MgMnF4 [No. 8]
functional: r2SCAN+U
Mn 3d electron count per atom (filled states): 5.1
occupied Mn 3d band center relative to the valence band maximum: -1.26 eV
F 2p electron count per atom (filled states): 5.8
occupied F 2p band center relative to the valence band maximum: -3.80 eV

Sc4OsCu2Ga [No. 166]
functional: r2SCAN
Ga 4s electron count per atom (filled states): 1.3
occupied Ga 4s band center relative to the Fermi level: -6.51 eV
Ga 4p electron count per atom (filled states): 2.9
occupied Ga 4p band center relative to the Fermi level: -2.16 eV

C2H5Li2NO6S [Pna21]
functional: r2SCAN+rVV10
H 1s electron count per atom (filled states): 0.5
occupied H 1s band center relative to the valence band maximum: -5.82 eV
S 3p electron count per atom (filled states): 1.2
occupied S 3p band center relative to the valence band maximum: -6.13 eV

Sc4PdGaAl2 [R-3m]
functional: r2SCAN
Sc 3d electron count per atom (filled states): 1.9
occupied Sc 3d band center relative to the Fermi level: -2.01 eV
Pd 4d electron count per atom (filled states): 9.2
occupied Pd 4d band center relative to the Fermi level: -3.54 eV
Ga 4s electron count per atom (filled states): 1.2
occupied Ga 4s band center relative to the Fermi level: -6.82 eV

Mg4TiIn5 [No. 123]
functional: r2SCAN
Ti 3d electron count per atom (filled states): 2.9
occupied Ti 3d band center relative to the Fermi level: -1.25 eV
In 5s electron count per atom (filled states): 1.3
occupied In 5s band center relative to the Fermi level: -5.64 eV
In 5p electron count per atom (filled states): 2.7
occupied In 5p band center relative to the Fermi level: -3.07 eV

Na2CdO2 [P21/c]
functional: r2SCAN
Cd 4d electron count per atom (filled states): 9.9
occupied Cd 4d band center relative to the valence band maximum: -6.73 eV
O 2p electron count per atom (filled states): 5.3
occupied O 2p band center relative to the valence band maximum: -1.22 eV

Hg(PF6)Cl [C2]
functional: r2SCAN+rVV10
Hg 5d electron count per atom (filled states): 9.9
occupied Hg 5d band center relative to the valence band maximum: -4.57 eV
P 3p electron count per atom (filled states): 0.8
occupied P 3p band center relative to the valence band maximum: -6.44 eV
Cl 3p electron count per atom (filled states): 5.4
occupied Cl 3p band center relative to the valence band maximum: -1.16 eV

Y6C2O3N [C2/m]
functional: r2SCAN
Y 4d electron count per atom (filled states): 1.7
occupied Y 4d band center relative to the Fermi level: -3.54 eV
C 2p electron count per atom (filled states): 3.4
occupied C 2p band center relative to the Fermi level: -2.09 eV
O 2p electron count per atom (filled states): 4.9
occupied O 2p band center relative to the Fermi level: -5.59 eV

KTlV2O6 [No. 15]
functional: r2SCAN
K 3p electron count per atom (filled states): 6.0
occupied K 3p band center relative to the valence band maximum: -11.64 eV
Tl 6s electron count per atom (filled states): 1.8
occupied Tl 6s band center relative to the valence band maximum: -2.39 eV
Tl 6p electron count per atom (filled states): 0.5
occupied Tl 6p band center relative to the valence band maximum: -3.04 eV

Sc2ZrGa [No. 123]
functional: r2SCAN
Ga 4p electron count per atom (filled states): 2.5
occupied Ga 4p band center relative to the Fermi level: -2.36 eV

CaInPuCl6 [No. 163]
functional: r2SCAN+U
Cl 3p electron count per atom (filled states): 5.5
occupied Cl 3p band center relative to the valence band maximum: -2.77 eV

Cs2CaCdCl6 [No. 225]
functional: r2SCAN+rVV10
Cs 5p electron count per atom (filled states): 6.0
occupied Cs 5p band center relative to the valence band maximum: -5.76 eV
Cd 4d electron count per atom (filled states): 10
occupied Cd 4d band center relative to the valence band maximum: -6.32 eV
Cl 3p electron count per atom (filled states): 5.8
occupied Cl 3p band center relative to the valence band maximum: -0.96 eV

C13H9Cl2N5 [No. 2]
functional: r2SCAN+rVV10
C 2p electron count per atom (filled states): 2.7
occupied C 2p band center relative to the valence band maximum: -5.02 eV
H 1s electron count per atom (filled states): 0.7
occupied H 1s band center relative to the valence band maximum: -6.10 eV
N 2p electron count per atom (filled states): 3.0
occupied N 2p band center relative to the valence band maximum: -4.71 eV

Sc2RhAu [No. 123]
functional: r2SCAN
Sc 3d electron count per atom (filled states): 1.8
occupied Sc 3d band center relative to the Fermi level: -2.55 eV
Rh 4d electron count per atom (filled states): 8.5
occupied Rh 4d band center relative to the Fermi level: -2.62 eV
Au 5d electron count per atom (filled states): 9.6
occupied Au 5d band center relative to the Fermi level: -5.57 eV

La2MgNi2Al3 [No. 8]
functional: r2SCAN
La 5d electron count per atom (filled states): 2.4
occupied La 5d band center relative to the Fermi level: -2.06 eV
La 4f electron count per atom (filled states): 0.2
occupied La 4f band center relative to the Fermi level: -1.45 eV
Ni 3d electron count per atom (filled states): 8.9
occupied Ni 3d band center relative to the Fermi level: -2.03 eV

C6H16Cl4MnN2 [No. 11]
functional: r2SCAN+rVV10
N 2p electron count per atom (filled states): 2.8
occupied N 2p band center relative to the valence band maximum: -7.61 eV
H 1s electron count per atom (filled states): 0.6
occupied H 1s band center relative to the valence band maximum: -5.95 eV
Mn 3d electron count per atom (filled states): 5.3
occupied Mn 3d band center relative to the valence band maximum: -1.56 eV

Re2Sb4O13 [P-1]
functional: r2SCAN+rVV10
Re 5d electron count per atom (filled states): 3.9
occupied Re 5d band center relative to the valence band maximum: -5.40 eV
Sb 5s electron count per atom (filled states): 1.6
occupied Sb 5s band center relative to the valence band maximum: -5.67 eV
Sb 5p electron count per atom (filled states): 1.4
occupied Sb 5p band center relative to the valence band maximum: -3.44 eV

Dy3Ni6Al2 [Im-3m]
functional: r2SCAN
Dy 5d electron count per atom (filled states): 2.3
occupied Dy 5d band center relative to the Fermi level: -2.48 eV
Ni 3d electron count per atom (filled states): 8.9
occupied Ni 3d band center relative to the Fermi level: -2.07 eV
Al 3p electron count per atom (filled states): 2.4
occupied Al 3p band center relative to the Fermi level: -3.20 eV

Zr4BN [Imma]
functional: r2SCAN
Zr 4d electron count per atom (filled states): 2.8
occupied Zr 4d band center relative to the Fermi level: -1.93 eV
B 2p electron count per atom (filled states): 2.5
occupied B 2p band center relative to the Fermi level: -2.17 eV
N 2p electron count per atom (filled states): 4.1
occupied N 2p band center relative to the Fermi level: -4.91 eV

NiFeIrO6 [No. 163]
functional: r2SCAN+U
Ni 3d electron count per atom (filled states): 8.1
occupied Ni 3d band center relative to the Fermi level: -3.18 eV
Fe 3d electron count per atom (filled states): 5.6
occupied Fe 3d band center relative to the Fermi level: -5.94 eV
Ir 5d electron count per atom (filled states): 6.0
occupied Ir 5d band center relative to the Fermi level: -5.49 eV

YbMnSb2 [No. 129]
functional: r2SCAN
Yb 5d electron count per atom (filled states): 1.9
Yb 4f electron count per atom (filled states): 13.8
occupied Yb 4f band center relative to the Fermi level: -0.21 eV
Mn 3d electron count per atom (filled states): 5.5
occupied Mn 3d band center relative to the Fermi level: -3.69 eV
Sb 5s electron count per atom (filled states): 1.5

RbScAs2O7 [No. 14]
functional: r2SCAN
Rb 4p electron count per atom (filled states): 6.0
occupied Rb 4p band center relative to the valence band maximum: -8.19 eV
Sc 3d electron count per atom (filled states): 1.1
occupied Sc 3d band center relative to the valence band maximum: -2.71 eV
As 4s electron count per atom (filled states): 0.5
occupied As 4s band center relative to the valence band maximum: -8.23 eV

La3Cu2Zn7 [R-3m]
functional: r2SCAN
Zn 3d electron count per atom (filled states): 10
occupied Zn 3d band center relative to the Fermi level: -7.28 eV

Mg3Al8 [No. 12]
functional: r2SCAN
Al 3p electron count per atom (filled states): 2.4
occupied Al 3p band center relative to the Fermi level: -3.80 eV